We ran r2SCAN+rVV10 on Ag2GeTe3 in Imm2 and found that its modulus of rigidity (G) is 13 GPa and its modulus of elasticity is 35 GPa.
When Sr3Cu2Sc2O5S2 in I4/mmm is calculated with r2SCAN+rVV10, the modulus of rigidity (G) is 52 GPa and the modulus of elasticity is 133 GPa.
We ran DFT-r2SCAN on K3Zn2HF6 in I4/mmm and found that its modulus of rigidity (G) is 26 GPa and its modulus of elasticity is 69 GPa.
When TlCrF4 in C2/c is calculated with r2SCAN+U, the modulus of rigidity (G) is 22 GPa and the modulus of elasticity is 58 GPa.
When the potassium zirconium oxide K2ZrO3 in Pnma is calculated with DFT-r2SCAN, the modulus of rigidity (G) is 25 GPa and the modulus of elasticity is 64 GPa.
When Cu3Au-type La3In is calculated with r2SCAN+rVV10, the modulus of rigidity (G) is 23 GPa and the modulus of elasticity is 57 GPa.
We ran DFT-r2SCAN on Sm3Pt8Ge3 in C2/m and found that its modulus of rigidity (G) is 44 GPa and its modulus of elasticity is 121 GPa.
We ran r2SCAN+rVV10 on KMgCl3 in Pnma and found that its modulus of rigidity (G) is 16 GPa and its modulus of elasticity is 41 GPa.
We ran DFT-r2SCAN on the yttrium tungsten nitride YWN2 in Pnma and found that its modulus of rigidity (G) is 160 GPa and its modulus of elasticity is 393 GPa.
We ran DFT-r2SCAN on intermetallic TaNi3Ir4 in I4/mmm and found that its modulus of rigidity (G) is 133 GPa and its modulus of elasticity is 344 GPa.
We ran DFT-r2SCAN on Ti11HgB24 in R-3m and found that its modulus of rigidity (G) is 224 GPa and its modulus of elasticity is 515 GPa.
When the scandium zirconium germanide Sc2Zr3Ge4 in P21/c is calculated with DFT-PBEsol, the modulus of rigidity (G) is 66 GPa and the modulus of elasticity is 166 GPa.
When the barium cobalt oxide Ba2CoO4 in I4/mmm is calculated with DFT-r2SCAN, the modulus of rigidity (G) is 45 GPa and the modulus of elasticity is 115 GPa.
We ran DFT-r2SCAN on the hafnium iridium silicide HfIrSi in Pnma and found that its modulus of rigidity (G) is 124 GPa and its modulus of elasticity is 314 GPa.
When Ge3Sb2O9 in P63/m is calculated with r2SCAN+rVV10, the modulus of rigidity (G) is 30 GPa and the modulus of elasticity is 74 GPa.
We ran DFT-r2SCAN on the scandium indium oxide Sc4In2O in I4/mmm and found that its modulus of rigidity (G) is 44 GPa and its modulus of elasticity is 111 GPa.
We ran DFT-r2SCAN on ScZrCN in R3m and found that its modulus of rigidity (G) is 162 GPa and its modulus of elasticity is 387 GPa.
We ran r2SCAN+rVV10 on ordered Hg0.25Cd0.75Te in P-4m2 and found that its modulus of rigidity (G) is 14 GPa and its modulus of elasticity is 37 GPa.
When BaAgScTe3 in Cmcm is calculated with DFT-r2SCAN, the modulus of rigidity (G) is 21 GPa and the modulus of elasticity is 54 GPa.
When intermetallic BaPdZn in P63/mmc is calculated with DFT-r2SCAN, the modulus of rigidity (G) is 17 GPa and the modulus of elasticity is 46 GPa.
We ran DFT-r2SCAN on BaNb2O3(PO4)2 in R-3m and found that its modulus of rigidity (G) is 53 GPa and its modulus of elasticity is 131 GPa.
When the cadmium indium bromide CdInBr3 in Pnma is calculated with r2SCAN+rVV10, the modulus of rigidity (G) is 10 GPa and the modulus of elasticity is 27 GPa.
We ran r2SCAN+rVV10 on Zr2Zn in I4/mmm and found that its modulus of rigidity (G) is 44 GPa and its modulus of elasticity is 116 GPa.
We ran DFT-r2SCAN on the cobalt aluminum silicide Co2AlSi in Fm-3m and found that its modulus of rigidity (G) is 123 GPa and its modulus of elasticity is 312 GPa.